Computed values

When cubic YH₂ (111)/cubic Nb₃Sn (111) is calculated with r2SCAN+rVV10, the work of separation is 2.27 J/m², the shortest distance across is 2.02 Å and the contact potential is -1.30 eV. When C2/c SrAl4O7(100) on R3m Sb2TeSe2(0001) is calculated with r2SCAN+rVV10 with HSE06 band edges, the valence offset (film less substrate) is -1.86 eV and the conduction offset (film less substrate) is 3.23 eV. When the Rh (001)–diamond-type C (111) interface is calculated with r2SCAN+rVV10 with HSE06 band edges, the electron barrier is 4.02 eV. When hexagonal AuSn (0001)/hexagonal WB₂ (0001) is calculated with r2SCAN+rVV10, the work of separation is 3.02 J/m², the shortest distance across is 2.77 Å and the contact potential is -0.51 eV.